Calculated properties

Q: What does GGA-PBEsol give for the (110) surface plane of Ti₃PN [Cmcm, No. 63] (9.1-Å-thick slab)?
A: The surface energy σ is 2.59 J/m².

Q: What does r²SCAN give for a neutral V_Cu center in Al₃Cu₂Ba [P6/mmm, No. 191] (calculated in a cell of 36 atoms)?
A: The mean density of states in a window of roughly ±0.4 eV centred on EF is 0.372 states/eV per atom.

Task: estimate the HLE17 result for the (110) surface plane of Ni₄Cr [I4/m, No. 87] (3.9-Å-thick slab).
Answer: work function φ 5.10 eV

Task: estimate the r²SCAN result for the (010) surface plane of Bi₄Ga₄CdS [R3m, No. 160] (6.6-Å-thick slab).
Answer: electron affinity (EA) 4.13 eV

Task: estimate the r²SCAN result for the (010) surface plane of MoTa₃ [P2₁/m, No. 11] (9.2-Å-thick slab).
Answer: work function φ 4.78 eV

Q: What does GGA-PBEsol give for Ag₂CuSc₃Se₆ [P3̄1m, No. 162]?
A: The shear modulus (VRH average) is 26.54 GPa, the E_VRH is 71.60 GPa, the highest Γ-point phonon frequency of the simulation cell is 266.2 cm⁻¹, the isotropic Poisson ratio (VRH) is 0.349, the polycrystalline longitudinal sound velocity is 4.324 km s⁻¹ and the vt (polycrystal) is 2.082 km s⁻¹.

Q: What does optB86b-vdW give for a Pt_Fe center in Fe₄ScP₂ [P4₂/mnm, No. 136] (site fraction 1/16)?
A: The mean density of states in a window of roughly ±0.4 eV centred on EF is 0.968 states/eV per atom, the degree of spin polarisation around EF is -14.66 %, the net spin magnetization integrated over the cell is 23.93 μB and the largest local spin magnetic moment μ_spin is 1.968 μB.

Q: What does HSE give for the (112̄0) surface plane of NbTa₂VC₄ [R3m, No. 160] (7.7-Å-thick slab) (remark: doubtful: it includes the strain energy of another functional's geometry)?
A: The surface energy σ is 3.38 J/m².

Task: estimate the r²SCAN+D3(BJ)-ATM result for a Cu_Mg center (next to 2 S and 2 Te) in Zn₃Mg₃S₂Te₄ [P1, No. 1] (site fraction 1/9).
Answer: net spin magnetization integrated over the cell 1 μB and largest local spin magnetic moment μ_spin 0.228 μB

Q: What does r²SCAN+SOC give for Pb₃Zr₅Se [P6₃/mcm, No. 193]?
A: The mean density of states in a window of roughly ±0.4 eV centred on EF is 0.472 states/eV per atom.

Task: estimate the HISS result for the (110) surface plane of Nb₈Ge [Fmmm, No. 69] (8.3-Å-thick slab).
Answer: work function φ 3.83 eV

Q: What does MN15-L give for a neutral Hᵢ center in ordered Rb₀.₈K₀.₂I [Immm, No. 71] (calculated in a cell of 30 atoms)?
A: The net spin magnetization integrated over the cell is 1 μB.

Q: What does r²SCAN give for VMo4GeSi2 [C2/c]?
A: The mean density of states in a window of roughly ±0.4 eV centred on EF is 0.551 states/eV per atom.

Task: estimate the HSE result for Sc substituting for Hf (14-fold site) in Hf2NiCu3Al2 [P3m1] (1 in 8).
Answer: substitution energy -0.16 eV

Task: estimate the r²SCAN result for a neutral Sb vacancy (4-fold site) in Ca2Pd4ZnSb3 [P-4m2] (30-atom cell).
Answer: mean density of states in a window of roughly ±0.4 eV centred on EF 0.491 states/eV per atom

Q: What does DD-r²SCANH give for a Si_As center in Ga₄NP₂As [P4̄m2, No. 115] (site fraction 1/4)?
A: The calculated highest occupied to lowest unoccupied eigenvalue gap is 0.000 eV and the largest local spin magnetic moment μ_spin is 0.169 μB.